Crystal; Space group; Functional; Result
Sr2CrO4; P21/c; r2SCAN+U; "electron density of states mass 4.2 m_e; effective density of conduction states at 300 K 2.2e+20 per cm³; distance to the next conduction band of its spin 0.03 eV; hole mass 8.3 m_e; hole density of states mass 6.4 m_e; effective density of valence states at 300 K 4.1e+20 per cm³"
Sr₂PaSe₄; #55; r2SCAN+rVV10; formation energy -2.06 eV per atom